{"formula": "tetragonal NbTiC₂", "sg": "P4/mmm, #123", "case": "cell parameters taken from ZrTiC₂", "xc": "GGA-PBEsol", "density of states within about 0.2 eV of the Fermi energy [states/eV per atom]": 0.348, "mean Fermi velocity ⟨vF⟩ [10⁵ m/s]": 5.944, "intraband plasma frequency ωp (isotropic average) [eV]": 5.604, "ħω_p,ab [eV]": 5.540, "Drude ħω_p (c-axis component) [eV]": 5.729, "orientation-averaged ρλ product [10⁻¹⁶ Ω m²]": 10.10}
{"formula": "hexagonal BaNi", "sg": "P6₃/mmc, #194", "xc": "optB86b-vdW", "density of states within about 0.2 eV of the Fermi energy [states/eV per atom]": 0.853}
{"formula": "cubic VSi", "sg": "P2₁3, #198", "xc": "rev-vdW-DF2", "density of states within about 0.2 eV of the Fermi energy [states/eV per atom]": 0.514}
{"formula": "tetragonal Ta₂NbRu", "sg": "P4/mmm, #123", "case": "biaxial ε∥ = -0.75%, (100) plane", "xc": "r²SCAN", "density of states within about 0.2 eV of the Fermi energy [states/eV per atom]": 0.474, "mean Fermi velocity ⟨vF⟩ [10⁵ m/s]": 5.738, "strain energy [meV/atom]": 2.044, "mean biaxial stress (tension positive) [GPa]": -2.578}
{"formula": "orthorhombic PrInSe₂", "sg": "Amm2, #38", "xc": "r²SCAN", "density of states within about 0.2 eV of the Fermi energy [states/eV per atom]": 0.781, "mean Fermi velocity ⟨vF⟩ [10⁵ m/s]": 1.267, "spin polarization around the Fermi energy [%]": 77.84, "highest spin magnetic moment among all atomic sites [μB]": 2.045}
{"formula": "Mg2ZrN2", "sg": "P-3m1", "case": "-2% uniaxial strain along [0001]", "xc": "rSCAN", "density of states within about 0.2 eV of the Fermi energy [states/eV per atom]": 0.231, "strain energy [meV/atom]": 3.922, "uniaxial tensile stress (negative in compression) [GPa]": -4.627}
{"formula": "beta1-Cu₃Al", "sg": "Fm3̄m, #225", "case": "+1.5% [111] uniaxial strain, lateral dimensions fixed", "xc": "DFT-LDA", "density of states within about 0.2 eV of the Fermi energy [states/eV per atom]": 0.268, "mean Fermi velocity ⟨vF⟩ [10⁵ m/s]": 11.76}
{"formula": "B2 CoGa", "sg": "Pm-3m", "case": "at 3 GPa", "xc": "r²SCAN", "density of states within about 0.2 eV of the Fermi energy [states/eV per atom]": 0.615, "mean Fermi velocity ⟨vF⟩ [10⁵ m/s]": 2.679, "isotropic shear modulus μ (Hill approximation) [GPa]": 87.72, "isotropic Young's modulus in the Voigt–Reuss–Hill (VRH) scheme [GPa]": 231.7, "elastic stiffness coefficient c11 [GPa]": 278.3, "elastic stiffness coefficient c12 [GPa]": 184.1}
{"formula": "trigonal In₂Ga₂Sb₃As", "sg": "P3m1, #156", "case": "biaxial ε∥ = +1.5%, (0001) plane", "xc": "r²SCAN", "density of states within about 0.2 eV of the Fermi energy [states/eV per atom]": 0.062, "strain energy [meV/atom]": 4.417, "mean biaxial stress (tension positive) [GPa]": 1.504}
{"formula": "VPt", "sg": "P4/mmm", "case": "+3% biaxial strain in the (100) plane", "xc": "r²SCAN", "density of states within about 0.2 eV of the Fermi energy [states/eV per atom]": 0.692, "mean Fermi velocity ⟨vF⟩ [10⁵ m/s]": 4.584, "strain energy [meV/atom]": 44.97, "mean biaxial stress (tension positive) [GPa]": 16.15}
{"formula": "tetragonal MoNi", "sg": "P4/nmm, #129", "xc": "r²SCAN", "density of states within about 0.2 eV of the Fermi energy [states/eV per atom]": 1.159, "mean Fermi velocity ⟨vF⟩ [10⁵ m/s]": 2.185}
{"formula": "Y2SiSe", "sg": "P4/mmm", "xc": "r²SCAN", "density of states within about 0.2 eV of the Fermi energy [states/eV per atom]": 0.180, "mean Fermi velocity ⟨vF⟩ [10⁵ m/s]": 5.687, "intraband plasma frequency ωp (isotropic average) [eV]": 2.775, "ħω_p,ab [eV]": 2.741, "Drude ħω_p (c-axis component) [eV]": 2.841, "orientation-averaged ρλ product [10⁻¹⁶ Ω m²]": 40.94}